a-SiOₓ (x = 1.5, Si₄₄O₆₆ model), one H2O molecule by transition-state theory on r2SCAN on r2SCAN+rVV10 geometries (remark: not checked against measurements; the glass is a bond-switching model; may hold only below about 10^2 Pa; uncertain by an order of magnitude or more; a real film may be far more permeable) -> log10 P (P in mol m⁻¹ s⁻¹ Pa⁻¹, dilute gas, 25 °C, median of 5 cells) -24.5
Si-terminated IrSi(011) slab with one Mo atom substituted for Si in its uppermost atomic plane, b < a < c setting by BEEF-vdW on rescaled rev-vdW-DF2 geometries (remark: the same calculation in rev-vdW-DF2 missed its lab check on pure metals; reference state: a whole plane shifted sideways, so it may depend on the slab's size) -> energy of segregation from the corresponding site 4.5 Å deep to this site (negative if favorable) 0.33 eV